Q: What does r²SCAN+rVV10 give for CdZr(AsO4)2 in I-4m2?
A: The mass density is 5.49 g/cm^3, the E_compound − E_competing phases is 22 meV atom⁻¹ and the crystal binding energy relative to isolated atoms is 5.05 eV atom⁻¹.

Task: estimate the r²SCAN result for orthorhombic PRhZr in Pnma, no. 62.
Answer: mass density 8.15 g/cm^3, E_compound − E_competing phases -186 meV atom⁻¹, crystal binding energy relative to isolated atoms 6.22 eV atom⁻¹ and total DOS at the Fermi energy 0.08 per eV per atom

Q: What does r²SCAN give for the (010) facet of orthorhombic Mo3Si3W2 in Ibam, no. 72?
A: The surface energy γ is 2.5 J m⁻².

Q: What does r²SCAN+rVV10 give for AgBi3Te5 in P3m1?
A: The K0 is 35 GPa.

Q: What does r²SCAN+rVV10 give for rhombohedral Cl3GdI3K3 in R3, no. 146?
A: The K0 is 15 GPa.

Q: What does r²SCAN give for a neutral O vacancy in monoclinic CuGe5O14Pb3 in C2/c, no. 15 (O-rich conditions)?
A: The formation energy E_f is 2.9 eV.

Task: estimate the HSE06 result for a neutral O vacancy in ilmenite-type zinc tin trioxide in R-3, no. 148 (O-rich conditions).
Answer: formation energy E_f 4.0 eV

Q: What does r²SCAN give for orthorhombic Ca2LiSi3 in Pnnm, no. 58?
A: The K0 is 52 GPa.